DFT results

r2SCAN+rVV10 run on V2O5 (Cc, monoclinic), neutral v_O (site 5 of 5), 28-atom host supercell finished: M_tot per cell = 2 μB, maximum atom-resolved spin moment = 0.738 μB
r²SCAN run on KNa2P (Pmmn), (010) surface, 9.6 Å film finished: γ_surf = 0.35 J m-2